Calculated properties

Compound	Case	Method	Remark	Result
(111)-oriented bixbyite In2O3 with a clean surface	ligand transfer O* + POCl3 → O-POCl2* + Cl*, which hands Cl to a top In atom (originally bonded to 5 O), surface unit cell of 1.78 nm²	r2SCAN+rVV10	-	vibrational zero-point correction to ΔE‡, relative to the first structure on the path -0.01 eV; zero-point energy correction to the transition-state energy, relative to the separated reactants 0.01 eV; ZPE contribution to the adsorption energy of the unreacted adsorbed state 0.03 eV
hydroxylated rutile SnO2(110), with 4.7 terminal OH and 4.7 bridging OH per nm²	etch step *Sn + *OH + HBr(g) → *Sn-Br + H2O(g) (HBr turning OH into H2O), 1.29 nm² supercell	r2SCAN+rVV10	may be too low, as electrons may enter the slab's coarsely sampled conduction band; sensitive to the slab's thickness; the saddle covers only a later part of the step	zero-point correction to the activation barrier (from the start of the path) 0.03 eV
hydroxylated α-Al2O3(0001) (15.3 bridging OH nm⁻²)	reaction O-H* + O-Si(OH)3* → (O)2Si(OH)2* + H2O (condensation; following O-H* + SiCl4 → O-SiCl3* + HCl and then O-SiCl3* + H2O → O-SiCl2(OH)* + HCl and then O-SiCl2(OH)* + H2O → O-SiCl(OH)2* + HCl and then O-SiCl(OH)2* + H2O → O-Si(OH)3* + HCl; the grafted Si is bonded to one O of the surface), 1.37 nm² surface cell	r2SCAN+rVV10	-	zero-point-energy contribution to the activation barrier -0.13 eV; zero-point correction to the reaction energy to the separated products -0.17 eV
(110)-oriented IrO2 with a clean surface	etch step CCl4(g) → CCl3 (on 1 Ir) + Cl (on 1 Ir), where the CCl3 is held only through its Cl, with no bond from its C to the surface (CCl4 breaking its C-Cl bond), surface unit cell of 1.20 nm²	r2SCAN+rVV10	-	zero-point energy correction to the activation barrier, relative to the adsorbed state -0.02 eV; zero-point energy correction to the transition-state energy, relative to the separated reactants 0.01 eV; ZPE contribution to the adsorption energy of the unreacted adsorbed state 0.04 eV
otherwise uncovered (110) GaAs at a lateral lattice strain of +1.5%	reaction CH3* + H* → CH4(g) (recombinative desorption) at two bonded surface atoms (Ga-CH3 and As-H), surface cell area 1.39 nm²	r2SCAN+rVV10	-	zero-point vibrational energy correction to the barrier height -0.07 eV; zero-point energy correction to the reaction energy to the separated products 0.03 eV
Si(111) with one H bonded to every outermost Si atom	etch step (*Si)3SiF + HF(g) + HF(g) → (*Si)2SiF2 + *SiH + HF(g) (HF breaking the Si-Si back bond, with a second HF as the proton's relay), surface unit cell of 1.15 nm²	r2SCAN+rVV10	the relay never takes the proton	zero-point energy correction to the activation barrier, relative to the adsorbed state -0.14 eV; zero-point energy correction to the transition-state energy, relative to the separated reactants 0.01 eV
otherwise H-covered 3C-SiC(001)-2×1	reaction C2H5* → H* + C2H4(g) (β-hydride elimination; the group's β H atom goes to the Si atom that bore the alkyl) at the two atoms of one dimer (Si-C2H5 and Si-H), surface cell area 1.52 nm²	r2SCAN+rVV10	other bonds change too	zero-point vibrational energy correction to the barrier height -0.16 eV; zero-point energy correction to the reaction energy to the separated products -0.21 eV
bare (110) surface of rutile GeO2	etch step *Ge + *OH + HCl(g) → *Ge-Cl + H2O(g) (HCl turning OH into H2O; once the site has reacted with 1 HCl), 1.07 nm² supercell	r2SCAN+rVV10	sensitive to the slab's thickness	ΔZPE‡ (relative to the adsorbed state) -0.05 eV; ZPE correction to the transition-state energy relative to the separated reactants 0.01 eV; ZPE(adsorbed reactant state) − ZPE(separated reactants) 0.06 eV; zero-point correction ΔE_ZPE to the energy of reaction from isolated reactants to isolated products 0.02 eV